Relaxed structures from a DFT study of Pd on Ir's site at the 1/2⟨110⟩ edge dislocation in Ir (Fm-3m)

They can include metastable forms and reference structures, such as a clean host or a free molecule. Learned potentials proposed many of the starting structures, and made any amorphous part.

The defect in the dipole's cell (Ir743Pd), relaxed in PBEsol with the first 502 atoms held:
744
Lattice="42.242 0 0 0.0701 26.5451 2.3458 0 0 9.383" pbc="T T T"
Ir 19.674 1.133 0.743
Ir 2.668 1.22 0.73
Ir 16.853 1.278 0.72
Ir 5.489 1.352 0.706
Ir 8.315 1.439 0.677
Ir 11.181 1.449 0.669
Ir 14.026 1.4 0.69
Ir 28.224 7.383 0.734
Ir 30.926 7.353 0.733
Ir 33.63 7.372 0.733
Ir 36.332 7.435 0.734
Ir 25.526 7.457 0.736
Ir 39.026 7.532 0.736
Ir 22.84 7.565 0.741
Ir 41.702 7.654 0.747
Ir 25.286 0.861 0.784
Ir 22.484 0.992 0.763
Ir 20.177 7.7 0.76
Ir 2.107 7.796 0.775
Ir 17.555 7.863 0.803
Ir 4.707 7.96 0.83
Ir 7.276 8.044 0.896
Ir 9.841 8.022 0.949
Ir 12.414 8.031 0.931
Ir 14.977 8.009 0.867
Ir 6.8 3.602 1.431
Ir 9.733 3.622 1.377
Ir 12.665 3.618 1.392
Ir 26.747 3.003 1.547
Ir 23.969 3.109 1.533
Ir 21.181 3.238 1.515
Ir 1.162 3.329 1.503
Ir 18.383 3.382 1.49
Ir 3.962 3.468 1.474
Ir 15.565 3.534 1.456
Ir 26.924 9.634 1.507
Ir 29.598 9.582 1.502
Ir 32.273 9.576 1.502
Ir 34.949 9.616 1.505
Ir 24.257 9.728 1.515
Ir 37.622 9.698 1.511
Ir 40.283 9.813 1.522
Ir 0.686 9.95 1.541
Ir 21.604 9.854 1.529
Ir 24.436 16.409 1.514
Ir 21.813 16.566 1.547
Ir 18.97 10.005 1.554
Ir 3.313 10.1 1.57
Ir 5.931 10.223 1.606
Ir 13.737 10.248 1.623
Ir 16.351 10.158 1.589
Ir 8.541 10.271 1.633
Ir 11.137 10.272 1.638
Ir 19.172 16.71 1.567
Ir 16.514 16.827 1.579
Ir 5.818 16.881 1.584
Ir 8.494 16.936 1.588
Ir 11.169 16.945 1.59
Ir 13.844 16.908 1.586
Ir 8.284 5.759 2.011
Ir 11.192 5.761 1.983
Ir 14.15 5.728 2.069
Ir 17.116 5.632 2.23
Ir 5.264 5.703 2.182
Ir 30.916 5.138 2.314
Ir 25.435 5.249 2.306
Ir 28.178 5.171 2.312
Ir 33.652 5.159 2.313
Ir 36.393 5.227 2.308
Ir 39.138 5.327 2.3
Ir 22.684 5.359 2.296
Ir 41.892 5.447 2.288
Ir 19.923 5.49 2.277
Ir 2.424 5.579 2.26
Ir 28.289 11.823 2.272
Ir 25.635 11.898 2.285
Ir 22.99 12.017 2.301
Ir 20.355 12.164 2.323
Ir 1.937 12.261 2.339
Ir 23.235 18.714 2.306
Ir 20.597 18.867 2.339
Ir 21.048 25.434 2.341
Ir 4.221 25.648 2.309
Ir 18.241 25.573 2.321
Ir 7.017 25.749 2.291
Ir 15.44 25.696 2.301
Ir 9.823 25.798 2.282
Ir 12.638 25.779 2.285
Ir 17.726 12.317 2.352
Ir 4.569 12.395 2.368
Ir 15.094 12.433 2.383
Ir 7.204 12.476 2.398
Ir 9.835 12.503 2.415
Ir 12.462 12.49 2.409
Ir 17.926 18.993 2.353
Ir 4.428 19.056 2.357
Ir 7.128 19.131 2.358
Ir 15.235 19.091 2.356
Ir 9.832 19.166 2.358
Ir 12.534 19.152 2.358
Ir 23.864 25.29 2.364
Ir 6.901 1.404 3.036
Ir 12.611 1.437 3.022
Ir 9.741 1.451 3.015
Ir 26.686 0.806 3.139
Ir 23.885 0.924 3.119
Ir 21.08 1.062 3.099
Ir 18.266 1.205 3.077
Ir 4.078 1.289 3.065
Ir 15.44 1.345 3.052
Ir 26.874 7.415 3.08
Ir 29.575 7.362 3.079
Ir 32.278 7.357 3.079
Ir 34.981 7.399 3.079
Ir 24.181 7.507 3.083
Ir 37.68 7.48 3.08
Ir 21.505 7.63 3.094
Ir 40.367 7.59 3.086
Ir 0.788 7.722 3.104
Ir 18.86 7.777 3.123
Ir 3.413 7.877 3.145
Ir 24.372 14.179 3.08
Ir 21.742 14.33 3.109
Ir 19.109 14.479 3.132
Ir 3.196 14.561 3.144
Ir 16.465 14.604 3.149
Ir 19.435 21.139 3.143
Ir 5.723 21.307 3.128
Ir 13.938 21.339 3.125
Ir 16.682 21.254 3.132
Ir 8.463 21.368 3.123
Ir 11.2 21.38 3.123
Ir 16.264 7.949 3.179
Ir 5.994 8.019 3.209
Ir 13.695 8.034 3.247
Ir 5.849 14.661 3.157
Ir 8.505 14.715 3.168
Ir 11.159 14.723 3.171
Ir 13.813 14.687 3.163
Ir 22.2 21.005 3.166
Ir 8.557 8.041 3.273
Ir 11.129 8.018 3.297
Ir 8.262 3.624 3.741
Ir 11.193 3.619 3.722
Ir 19.783 3.308 3.849
Ir 2.56 3.398 3.836
Ir 5.374 3.54 3.803
Ir 16.979 3.456 3.82
Ir 14.134 3.597 3.773
Ir 28.261 9.602 3.85
Ir 30.936 9.573 3.847
Ir 33.611 9.59 3.849
Ir 28.134 2.964 3.897
Ir 25.36 3.052 3.886
Ir 22.576 3.172 3.871
Ir 42.009 3.262 3.859
Ir 25.59 9.676 3.856
Ir 36.286 9.652 3.853
Ir 22.928 9.787 3.867
Ir 38.954 9.752 3.861
Ir 20.285 9.927 3.886
Ir 41.608 9.879 3.876
Ir 2.001 10.024 3.9
Ir 17.659 10.085 3.916
Ir 4.623 10.17 3.934
Ir 23.126 16.487 3.878
Ir 20.495 16.641 3.904
Ir 4.482 16.838 3.927
Ir 17.845 16.773 3.92
Ir 7.156 16.914 3.933
Ir 9.832 16.946 3.935
Ir 12.507 16.933 3.934
Ir 15.18 16.873 3.929
Ir 20.944 23.258 3.926
Ir 18.154 23.39 3.906
Ir 4.286 23.459 3.897
Ir 7.058 23.548 3.886
Ir 15.374 23.501 3.892
Ir 9.83 23.593 3.882
Ir 12.601 23.575 3.884
Ir 15.043 10.213 3.953
Ir 7.238 10.257 3.968
Ir 9.84 10.274 3.984
Ir 12.435 10.265 3.979
Ir 23.743 23.113 3.952
Ir 9.744 5.763 4.33
Ir 6.777 5.737 4.43
Ir 12.648 5.752 4.35
Ir 15.676 5.691 4.517
Ir 24.061 5.301 4.647
Ir 37.765 5.274 4.65
Ir 21.305 5.423 4.634
Ir 40.514 5.385 4.641
Ir 1.031 5.513 4.623
Ir 3.833 5.646 4.58
Ir 18.526 5.561 4.604
Ir 26.962 11.855 4.624
Ir 24.311 11.953 4.638
Ir 24.535 18.626 4.624
Ir 5.619 25.703 4.646
Ir 14.04 25.745 4.637
Ir 8.418 25.781 4.63
Ir 11.232 25.798 4.628
Ir 29.547 5.148 4.66
Ir 32.284 5.142 4.66
Ir 26.807 5.205 4.655
Ir 35.022 5.188 4.657
Ir 21.671 12.089 4.657
Ir 0.62 12.187 4.672
Ir 19.04 12.241 4.683
Ir 3.253 12.332 4.699
Ir 5.886 12.443 4.729
Ir 16.41 12.382 4.713
Ir 13.778 12.468 4.744
Ir 21.922 18.794 4.672
Ir 19.265 18.933 4.693
Ir 16.582 19.046 4.701
Ir 5.777 19.098 4.703
Ir 13.885 19.127 4.703
Ir 8.48 19.154 4.704
Ir 11.183 19.165 4.704
Ir 25.277 25.217 4.721
Ir 22.454 25.363 4.698
Ir 19.644 25.504 4.677
Ir 16.84 25.638 4.656
Ir 8.52 12.495 4.755
Ir 11.148 12.501 4.761
Ir 19.675 1.132 5.434
Ir 2.668 1.22 5.422
Ir 16.853 1.279 5.411
Ir 5.489 1.353 5.398
Ir 8.315 1.439 5.369
Ir 11.181 1.449 5.36
Ir 14.027 1.4 5.381
Ir 28.224 7.383 5.425
Ir 30.926 7.353 5.424
Ir 33.63 7.372 5.425
Ir 36.332 7.435 5.425
Ir 25.526 7.457 5.427
Ir 39.026 7.532 5.428
Ir 22.84 7.565 5.433
Ir 41.702 7.653 5.439
Ir 25.687 14.118 5.41
Ir 23.057 14.252 5.441
Ir 25.286 0.861 5.475
Ir 22.484 0.992 5.455
Ir 20.177 7.7 5.451
Ir 2.107 7.796 5.467
Ir 17.555 7.863 5.494
Ir 4.706 7.96 5.521
Ir 20.427 14.406 5.467
Ir 17.789 14.546 5.487
Ir 4.521 14.617 5.497
Ir 7.177 14.694 5.509
Ir 9.832 14.725 5.517
Ir 12.485 14.711 5.514
Ir 15.139 14.652 5.502
Ir 23.603 20.935 5.532
Ir 20.814 21.075 5.497
Ir 18.057 21.2 5.483
Ir 4.352 21.263 5.477
Ir 7.094 21.343 5.471
Ir 15.309 21.3 5.474
Ir 9.832 21.38 5.468
Ir 12.568 21.366 5.469
Ir 7.276 8.044 5.588
Ir 9.841 8.022 5.641
Ir 12.414 8.031 5.622
Ir 14.977 8.009 5.559
Ir 15.564 3.534 6.148
Ir 6.8 3.602 6.122
Ir 9.733 3.622 6.068
Ir 12.665 3.618 6.084
Ir 26.747 3.003 6.238
Ir 23.969 3.109 6.225
Ir 21.181 3.238 6.207
Ir 1.162 3.329 6.194
Ir 18.384 3.381 6.181
Ir 3.962 3.468 6.166
Ir 26.924 9.634 6.198
Ir 29.598 9.582 6.194
Ir 32.273 9.576 6.193
Ir 34.949 9.616 6.197
Ir 24.257 9.728 6.206
Ir 37.622 9.698 6.203
Ir 40.283 9.813 6.213
Ir 0.686 9.95 6.232
Ir 21.604 9.854 6.221
Ir 18.97 10.005 6.245
Ir 24.436 16.409 6.206
Ir 21.813 16.566 6.238
Ir 16.763 23.449 6.244
Ir 5.673 23.508 6.236
Ir 13.988 23.544 6.232
Ir 8.444 23.577 6.229
Ir 11.215 23.592 6.228
Ir 3.313 10.1 6.262
Ir 5.931 10.223 6.298
Ir 13.737 10.248 6.314
Ir 16.351 10.158 6.28
Ir 8.541 10.271 6.324
Ir 11.137 10.272 6.33
Ir 19.172 16.71 6.259
Ir 16.514 16.827 6.271
Ir 5.818 16.881 6.276
Ir 8.494 16.936 6.28
Ir 11.169 16.945 6.281
Ir 13.844 16.908 6.277
Ir 22.343 23.187 6.283
Ir 19.548 23.326 6.261
Ir 8.284 5.759 6.702
Ir 11.192 5.761 6.675
Ir 14.15 5.728 6.76
Ir 17.116 5.632 6.922
Ir 5.264 5.703 6.873
Ir 30.916 5.138 7.006
Ir 25.435 5.249 6.998
Ir 28.178 5.17 7.004
Ir 33.652 5.159 7.005
Ir 36.393 5.227 7
Ir 39.138 5.327 6.992
Ir 22.684 5.359 6.987
Ir 41.892 5.447 6.98
Ir 19.923 5.49 6.968
Ir 2.424 5.579 6.952
Ir 28.289 11.823 6.963
Ir 25.635 11.898 6.976
Ir 22.99 12.017 6.993
Ir 20.355 12.164 7.015
Ir 1.936 12.261 7.031
Ir 17.726 12.317 7.043
Ir 23.235 18.714 6.997
Ir 20.597 18.867 7.031
Ir 17.926 18.993 7.044
Ir 4.428 19.056 7.048
Ir 7.128 19.131 7.049
Ir 15.235 19.091 7.048
Ir 9.832 19.166 7.05
Ir 12.534 19.152 7.049
Ir 21.048 25.434 7.033
Ir 4.221 25.648 7.001
Ir 18.241 25.573 7.013
Ir 7.017 25.749 6.983
Ir 15.441 25.696 6.992
Ir 9.823 25.798 6.973
Ir 12.638 25.779 6.977
Ir 4.569 12.395 7.059
Ir 15.094 12.433 7.075
Ir 7.204 12.476 7.089
Ir 9.835 12.503 7.106
Ir 12.462 12.49 7.101
Ir 23.864 25.29 7.055
Ir 15.44 1.345 7.743
Ir 6.901 1.405 7.728
Ir 12.611 1.437 7.714
Ir 9.741 1.451 7.706
Ir 26.686 0.806 7.831
Ir 23.885 0.924 7.811
Ir 21.08 1.062 7.791
Ir 18.266 1.205 7.769
Ir 4.078 1.289 7.756
Ir 26.874 7.415 7.772
Ir 29.575 7.362 7.77
Ir 32.278 7.357 7.77
Ir 34.981 7.399 7.771
Ir 24.181 7.507 7.775
Ir 37.68 7.48 7.772
Ir 21.505 7.63 7.786
Ir 40.367 7.59 7.777
Ir 0.788 7.722 7.796
Ir 18.86 7.777 7.815
Ir 3.413 7.877 7.837
Ir 24.372 14.179 7.771
Ir 21.742 14.33 7.801
Ir 19.109 14.479 7.824
Ir 3.196 14.561 7.835
Ir 16.465 14.604 7.841
Ir 5.849 14.661 7.849
Ir 19.435 21.139 7.835
Ir 5.723 21.307 7.819
Ir 13.938 21.339 7.817
Ir 16.682 21.254 7.824
Ir 8.463 21.368 7.815
Ir 11.2 21.38 7.814
Ir 16.264 7.949 7.87
Ir 5.994 8.019 7.9
Ir 13.695 8.034 7.938
Ir 8.505 14.715 7.86
Ir 11.159 14.723 7.863
Ir 13.813 14.687 7.855
Ir 22.2 21.005 7.857
Ir 8.558 8.041 7.964
Ir 11.129 8.018 7.988
Ir 8.262 3.625 8.433
Ir 11.194 3.619 8.413
Ir 19.783 3.308 8.541
Ir 2.56 3.398 8.527
Ir 5.374 3.54 8.494
Ir 16.979 3.456 8.511
Ir 14.134 3.597 8.465
Ir 28.261 9.602 8.542
Ir 30.935 9.573 8.539
Ir 33.611 9.59 8.54
Ir 25.59 9.676 8.547
Ir 36.286 9.652 8.545
Ir 28.134 2.964 8.589
Ir 25.359 3.052 8.578
Ir 22.576 3.172 8.562
Ir 42.009 3.262 8.551
Ir 22.928 9.787 8.558
Ir 38.954 9.752 8.553
Ir 20.285 9.927 8.577
Ir 41.608 9.879 8.567
Ir 2.001 10.024 8.591
Ir 17.659 10.085 8.608
Ir 4.623 10.17 8.625
Ir 15.043 10.213 8.644
Ir 23.126 16.487 8.569
Ir 20.495 16.641 8.596
Ir 4.482 16.838 8.619
Ir 17.845 16.773 8.612
Ir 7.156 16.914 8.624
Ir 9.832 16.946 8.627
Ir 12.507 16.933 8.625
Ir 15.18 16.873 8.62
Ir 23.743 23.113 8.644
Ir 20.944 23.258 8.617
Ir 18.154 23.39 8.598
Ir 4.286 23.459 8.588
Ir 7.058 23.548 8.577
Ir 15.374 23.501 8.583
Ir 9.83 23.593 8.574
Ir 12.601 23.575 8.575
Ir 7.238 10.257 8.659
Ir 9.84 10.274 8.675
Ir 12.435 10.265 8.671
Ir 9.744 5.764 9.022
Ir 12.648 5.752 9.041
Ir 6.776 5.737 9.122
Ir 15.676 5.691 9.209
Ir 26.807 5.205 9.347
Ir 35.022 5.188 9.348
Ir 24.061 5.301 9.339
Ir 37.765 5.274 9.342
Ir 21.305 5.423 9.326
Ir 40.515 5.385 9.332
Ir 1.031 5.513 9.315
Ir 3.833 5.646 9.271
Ir 18.526 5.561 9.295
Ir 26.962 11.855 9.315
Ir 24.311 11.953 9.33
Ir 21.671 12.089 9.349
Ir 24.535 18.626 9.316
Ir 16.84 25.638 9.348
Ir 5.619 25.703 9.337
Ir 14.04 25.745 9.329
Ir 8.418 25.781 9.322
Ir 11.232 25.798 9.319
Ir 29.547 5.148 9.351
Ir 32.284 5.142 9.352
Ir 0.62 12.187 9.363
Ir 19.04 12.241 9.374
Ir 3.253 12.332 9.39
Ir 5.886 12.443 9.421
Ir 16.41 12.382 9.404
Ir 8.52 12.495 9.446
Ir 13.777 12.468 9.436
Ir 21.922 18.794 9.363
Ir 19.265 18.933 9.385
Ir 16.582 19.046 9.392
Ir 5.777 19.098 9.395
Ir 13.885 19.127 9.395
Ir 8.48 19.154 9.395
Ir 11.183 19.165 9.395
Ir 25.277 25.217 9.413
Ir 22.454 25.363 9.389
Ir 19.644 25.504 9.369
Ir 11.148 12.501 9.452
Ir 25.687 14.118 10.101
Ir 23.057 14.252 10.132
Ir 20.427 14.406 10.159
Ir 17.789 14.546 10.179
Ir 4.521 14.617 10.188
Ir 7.177 14.694 10.201
Ir 9.832 14.725 10.209
Ir 12.485 14.711 10.206
Ir 15.139 14.652 10.194
Ir 23.603 20.935 10.224
Ir 20.814 21.075 10.189
Ir 18.057 21.2 10.175
Ir 4.352 21.263 10.168
Ir 7.094 21.343 10.162
Ir 15.309 21.3 10.166
Ir 9.832 21.38 10.16
Ir 12.568 21.366 10.161
Ir 16.763 23.449 10.936
Ir 5.673 23.508 10.928
Ir 13.988 23.544 10.924
Ir 8.444 23.577 10.92
Ir 11.215 23.592 10.92
Ir 22.343 23.187 10.975
Ir 19.548 23.326 10.952
Ir 42.103 1.087 0.75
Ir 30.9 0.717 0.809
Ir 33.708 0.742 0.804
Ir 28.083 0.767 0.803
Ir 36.503 0.828 0.787
Ir 39.298 0.95 0.766
Ir 35.062 2.982 1.548
Ir 37.834 3.077 1.537
Ir 40.615 3.198 1.523
Ir 32.255 16.249 1.454
Ir 27.052 16.292 1.478
Ir 29.66 16.253 1.455
Ir 34.858 16.277 1.472
Ir 37.477 16.368 1.508
Ir 40.098 16.521 1.542
Ir 29.519 2.94 1.554
Ir 32.292 2.929 1.555
Ir 0.493 16.664 1.564
Ir 3.149 16.787 1.577
Ir 30.961 18.5 2.137
Ir 25.825 18.548 2.247
Ir 28.391 18.481 2.181
Ir 33.535 18.5 2.163
Ir 30.943 11.795 2.265
Ir 33.597 11.811 2.27
Ir 36.253 11.872 2.282
Ir 38.904 11.979 2.296
Ir 41.545 12.114 2.315
Ir 36.1 18.495 2.254
Ir 38.678 18.678 2.301
Ir 41.315 18.821 2.339
Ir 40.867 25.393 2.346
Ir 1.424 25.524 2.328
Ir 1.74 18.95 2.353
Ir 29.512 25.088 2.421
Ir 32.385 25.07 2.423
Ir 35.225 25.112 2.388
Ir 26.686 25.158 2.392
Ir 38.048 25.248 2.365
Ir 29.636 14.025 3.025
Ir 32.263 14.019 3.023
Ir 27.004 14.073 3.048
Ir 34.895 14.053 3.042
Ir 35.107 0.775 3.144
Ir 37.901 0.887 3.123
Ir 40.7 1.019 3.104
Ir 1.264 1.153 3.086
Ir 37.53 14.143 3.074
Ir 40.162 14.284 3.102
Ir 0.555 14.429 3.125
Ir 0.232 21.095 3.144
Ir 2.982 21.212 3.134
Ir 29.487 0.738 3.154
Ir 32.305 0.722 3.154
Ir 36.933 20.818 3.228
Ir 25.016 20.865 3.222
Ir 39.714 20.965 3.17
Ir 28.004 20.783 3.39
Ir 30.926 20.754 3.461
Ir 33.794 20.758 3.456
Ir 30.957 16.247 3.798
Ir 25.745 16.342 3.841
Ir 28.357 16.263 3.81
Ir 33.554 16.254 3.806
Ir 36.166 16.312 3.835
Ir 30.908 2.925 3.899
Ir 33.678 2.949 3.899
Ir 36.447 3.025 3.889
Ir 39.223 3.135 3.875
Ir 38.785 16.445 3.873
Ir 41.415 16.593 3.9
Ir 1.819 16.728 3.917
Ir 40.966 23.216 3.928
Ir 1.509 23.344 3.91
Ir 35.338 22.899 3.972
Ir 26.564 22.965 3.989
Ir 38.168 23.075 3.954
Ir 29.475 22.907 4.052
Ir 32.372 22.905 4.064
Ir 29.674 18.489 4.498
Ir 32.248 18.497 4.492
Ir 34.812 18.484 4.547
Ir 29.616 11.803 4.613
Ir 32.27 11.798 4.612
Ir 34.926 11.836 4.621
Ir 37.58 11.921 4.635
Ir 27.11 18.498 4.559
Ir 37.383 18.583 4.621
Ir 40.226 12.044 4.651
Ir 39.994 18.748 4.67
Ir 0.404 18.888 4.693
Ir 3.083 19.006 4.701
Ir 36.632 25.177 4.719
Ir 39.461 25.323 4.702
Ir 42.267 25.459 4.682
Ir 2.823 25.588 4.665
Ir 28.098 25.11 4.754
Ir 30.943 25.078 4.776
Ir 33.816 25.077 4.753
Ir 42.102 1.086 5.441
Ir 28.321 14.042 5.38
Ir 30.95 14.017 5.368
Ir 33.578 14.031 5.376
Ir 36.213 14.094 5.402
Ir 38.846 14.211 5.434
Ir 30.896 0.72 5.501
Ir 33.707 0.743 5.495
Ir 28.083 0.766 5.494
Ir 36.504 0.829 5.478
Ir 39.301 0.953 5.459
Ir 41.479 14.356 5.46
Ir 1.874 14.497 5.48
Ir 38.316 20.896 5.525
Ir 41.1 21.03 5.497
Ir 1.606 21.155 5.485
Ir 26.493 20.817 5.645
Ir 35.392 20.785 5.671
Ir 29.472 20.762 5.786
Ir 32.357 20.761 5.801
Ir 32.254 16.246 6.145
Ir 29.658 16.25 6.146
Ir 29.521 2.938 6.245
Ir 32.293 2.929 6.246
Ir 35.062 2.981 6.241
Ir 37.834 3.077 6.229
Ir 40.615 3.198 6.214
Ir 27.052 16.292 6.17
Ir 34.858 16.272 6.164
Ir 37.474 16.37 6.202
Ir 40.098 16.52 6.233
Ir 2.898 23.403 6.248
Ir 0.493 16.664 6.256
Ir 3.149 16.787 6.269
Ir 25.149 23.038 6.315
Ir 36.756 22.995 6.312
Ir 39.571 23.148 6.286
Ir 0.118 23.282 6.264
Ir 28.008 22.92 6.368
Ir 30.918 22.907 6.411
Ir 33.88 22.883 6.377
Ir 30.959 18.498 6.829
Ir 25.825 18.547 6.938
Ir 28.391 18.48 6.872
Ir 33.533 18.48 6.861
Ir 36.096 18.514 6.935
Ir 30.942 11.793 6.956
Ir 33.597 11.812 6.961
Ir 36.253 11.871 6.974
Ir 38.904 11.979 6.987
Ir 41.544 12.114 7.006
Ir 38.681 18.674 6.995
Ir 41.315 18.822 7.029
Ir 1.74 18.95 7.044
Ir 40.864 25.391 7.036
Ir 1.424 25.524 7.019
Ir 29.515 25.085 7.112
Ir 32.389 25.066 7.11
Ir 35.224 25.117 7.085
Ir 26.686 25.158 7.083
Ir 38.05 25.25 7.056
Ir 29.637 14.025 7.717
Ir 32.264 14.023 7.716
Ir 27.004 14.073 7.74
Ir 34.895 14.053 7.734
Ir 29.487 0.737 7.845
Ir 32.305 0.724 7.845
Ir 35.106 0.777 7.833
Ir 37.901 0.889 7.814
Ir 40.701 1.019 7.795
Ir 1.264 1.153 7.777
Ir 37.53 14.142 7.765
Ir 40.162 14.285 7.794
Ir 0.555 14.429 7.816
Ir 0.234 21.095 7.834
Ir 2.982 21.212 7.826
Ir 36.942 20.816 7.89
Ir 25.018 20.866 7.915
Ir 39.716 20.965 7.851
Ir 28.001 20.782 8.079
Ir 30.927 20.76 8.141
Ir 33.802 20.762 8.111
Ir 30.957 16.249 8.489
Ir 25.745 16.341 8.533
Ir 28.357 16.264 8.501
Ir 33.554 16.253 8.497
Ir 36.168 16.307 8.526
Ir 30.907 2.925 8.592
Ir 33.677 2.949 8.591
Ir 36.447 3.025 8.581
Ir 39.224 3.135 8.568
Ir 38.784 16.448 8.564
Ir 41.414 16.594 8.592
Ir 1.819 16.728 8.609
Ir 40.966 23.215 8.619
Ir 1.509 23.344 8.601
Ir 29.468 22.906 8.745
Ir 35.333 22.93 8.669
Ir 26.567 22.965 8.681
Ir 38.154 23.071 8.651
Ir 32.397 22.898 8.754
Ir 29.673 18.491 9.189
Ir 32.251 18.509 9.178
Ir 34.809 18.459 9.237
Ir 29.616 11.804 9.305
Ir 32.269 11.798 9.303
Ir 34.925 11.835 9.313
Ir 37.58 11.921 9.326
Ir 40.226 12.044 9.342
Ir 27.109 18.498 9.251
Ir 37.377 18.595 9.315
Ir 39.991 18.751 9.361
Ir 0.404 18.887 9.384
Ir 3.081 19.007 9.393
Ir 28.098 25.111 9.445
Ir 33.815 25.078 9.447
Ir 36.636 25.178 9.413
Ir 39.461 25.322 9.392
Ir 42.266 25.458 9.373
Ir 2.823 25.588 9.356
Ir 30.947 25.075 9.461
Ir 28.321 14.042 10.072
Ir 30.95 14.019 10.059
Ir 33.578 14.03 10.068
Ir 36.212 14.091 10.096
Ir 38.846 14.211 10.125
Ir 41.479 14.356 10.151
Ir 1.874 14.498 10.172
Ir 38.36 20.888 10.213
Ir 41.105 21.031 10.189
Ir 1.604 21.156 10.176
Ir 26.5 20.818 10.34
Pd 35.399 20.781 10.357
Ir 29.469 20.765 10.477
Ir 32.322 20.757 10.491
Ir 2.898 23.403 10.94
Ir 25.149 23.037 11.006
Ir 36.774 23.003 11.011
Ir 39.57 23.147 10.976
Ir 0.118 23.282 10.957
Ir 28.009 22.922 11.062
Ir 30.922 22.91 11.098
Ir 33.816 22.905 11.086
